Simulation summary

According to r2SCAN, an O atom (bonded to 2 In and 2 Zn; to 2 In and 1 Zn without the defect; 2.48 Å from the defect) at an O vacancy holding one H (charge -1; as H on metal; the missing O was bonded to 1 In, 1 Ga and 1 Zn; nearest metals In at 1.5 Å, Ga at 1.7 Å, Zn at 1.9 Å, Zn at 3.4 Å and Zn at 3.4 Å) in a-InGaZnO4 at a low density of 5.24 g/cm³ (remark: not checked against measurements; a learned potential made the glass; metals trap two of the electrons, and in HSE06 such forms are almost never as stable as charge +1; without the cell's charged background, about 0.2 eV higher per unit of positive charge; with the core hole its sign may differ) has an initial-state O 1s binding-energy shift (relative to its element's mean in the defect-free film) of -0.57 eV and an initial-state O 1s binding-energy shift (relative to the same atom without the defect) of 0.28 eV.